First-principles data

With r2SCAN+rVV10//rev-vdW-DF2, we obtain for the reaction step RhCl3* + Al(N(CH3)2)3* → RhCl2* + Al(N(CH3)2)3Cl* on RhAl(110) with both Al and Rh in the terminating layer (remark: the same calculation in rev-vdW-DF2 missed its lab check; only an estimate, as no saddle converged) an activation energy relative to the separately adsorbed reactants of 0.35 eV. Calculations on H2* + F* → HF* + H* on Ru(0001) with r2SCAN+rVV10//rev-vdW-DF2 (remark: the same calculation in rev-vdW-DF2 missed its lab check) yield an activation energy relative to the separately adsorbed reactants of 0.52 eV. Calculations on the reaction NH3* + Br* → NH2* + HBr* on Al-terminated γ-TiAl(110) with optB88-vdW//rev-vdW-DF2 (remark: the same calculation in rev-vdW-DF2 missed its lab check; a lower minimum lies just before the saddle) yield an activation energy relative to the separately adsorbed reactants of 1.48 eV. Calculations on *TiF4 + *AlH3 → *AlH3F + *TiF3 on Al-terminated Al3Ti(110) with r2SCAN+rVV10//rev-vdW-DF2 (remark: the same calculation in rev-vdW-DF2 missed its lab check) yield an activation energy relative to the separately adsorbed reactants of 1.12 eV. With rev-vdW-DF2, we obtain for Al-to-Ir ligand transfer on Al/Ir-terminated IrAl(110) (Al(CH3CH(CH2)CH3)3Cl* + Ir(CO)3* → Al(CH3CH(CH2)CH3)2Cl* + Ir(CH3CH(CH2)CH3)(CO)3*) (remark: this method missed its lab check; a bond is so stretched that an adsorbate may be little more than its pieces; the barrier may be far too high, as the path may not begin at the reactant's lowest pose; the path may not begin at the reactant's pose) an activation energy relative to the separately adsorbed reactants of 1.40 eV. With rev-vdW-DF2, we obtain for the reaction Ni(tmeda)Cl2* + Si* → Ni(tmeda)Cl* + SiCl* on Ni/Si-terminated NiSi(111) (tmeda: tetramethylethylenediamine) (remark: this method missed its lab check; the surface itself rearranges; a much lower path may exist; only an estimate, as no saddle converged; further bonds break past the saddle) an activation energy relative to the separately adsorbed reactants of 1.48 eV. With rev-vdW-DF2, we obtain for the reaction CH3C* + O* → CH2C* + OH* on Cu(111) (remark: this method missed its lab check) an activation energy relative to the separately adsorbed reactants of 0.83 eV. Calculations on the surface reaction CCHCHCHC* + O* ⟶ CCHCHCC* + OH* on the Rh(211) slab with optB88-vdW//rev-vdW-DF2 (remark: the same calculation in rev-vdW-DF2 missed its lab check) yield an activation energy relative to the separately adsorbed reactants of 1.65 eV. With RPBE//rev-vdW-DF2, we obtain for the surface reaction MoO2Br2* + Al* ⟶ MoO2Br* + AlBr* on the Mo(110) slab (remark: close to its periodic image, so may depend on the cell's size) an activation energy relative to the separately adsorbed reactants of 0.96 eV. Calculations on the reaction 2 NH* → NH2* + N* on Hf/N-terminated HfN(100) with rev-vdW-DF2 (remark: this method missed its lab check; the program warned about an electronic state; a lower minimum lies just before the saddle) yield an activation energy relative to the separately adsorbed reactants of 0.72 eV. Calculations on SiH4(a) + I(a) → SiH3(a) + HI(a) on NbSi2(10-12) (Si-terminated) with rev-vdW-DF2 (remark: this method missed its lab check; a lower path, on which other bonds change too, may exist) yield an activation energy relative to the separately adsorbed reactants of 1.63 eV. Calculations on the surface reaction CH3N(C)CH3* + O* ⟶ CH3N(C)CH2* + OH* on the W(110) slab with rev-vdW-DF2 (remark: this method missed its lab check) yield an activation energy relative to the separately adsorbed reactants of 1.40 eV.